Computed values

Si1 Zr5 (R32, No. 155) / r²SCAN+D3(BJ)-ATM / theoretical bandgap energy 0.00 eV
Al3 N1 P2 (P3m1, No. 156) / DFT-PBEsol (remark: doubtful: the gap is so narrow that the bands may be crossed or inverted) / theoretical direct band gap 0.023 eV
Cl2 S1 Sr2 (R-3m, No. 166) / DFT (LDA) / minimum optical phonon frequency ω_min at the Γ point (imaginary modes negative) 80.91 cm-1
In2O3 (C2/m), -3% uniaxial strain along [100] / PET-OMAD-S (machine-learned potential) / minimum optical phonon frequency ω_min at the Γ point (imaginary modes negative) 58.70 cm-1
scandium oxysulfide (P-3m1, No. 164) / DFT (LDA) (remark: doubtful: it includes the strain energy of another functional's geometry) / formation energy from the elements -3.37 eV atom⁻¹ [experiment: Sc2O2S (hexagonal, P63/mmc): formation enthalpy = -1828 kJ/mol (298 K)]
Au2 Ba1 Ga2 Sc1 (P-3m1, No. 164) / DFT-r2SCAN / formation energy from the elements -0.80 eV atom⁻¹
C3 Nb2 Ta4 (P31m, No. 157) / TM / electronic density of states near the Fermi level (within about 0.2 eV) 0.265 states/eV per atom
Hf1 S4 Se6 Sn4 (P3m1, No. 156) / PET-OMAD-S+D3(BJ) (machine-learned potential) / formation energy from the elements -0.65 eV atom⁻¹